Calculated properties

## amorphous HfO2 with 6.7 OH groups/nm², surface Hf atom (bonded to 6 O, and to O of the adsorbate; 3.1 Å below the adsorbate-free surface's top heavy atom) beside the adsorbed product of the step O-HfCl3* + H2O → O-HfCl2(OH)* + HCl (earlier: HfCl4 binds at O-H and loses Cl as HCl), surface coverage 0.84 nm⁻²
HSE06 ΔSCF on r²SCAN+rVV10 geometries results
remark: its lab check passed, but had no case like this; one small patch, and a learned potential made the glass; the product may have lower forms; less sure for a transition metal in a compound
Hf 4f7/2 binding energy shift relative to the substrate peak: 0.64 eV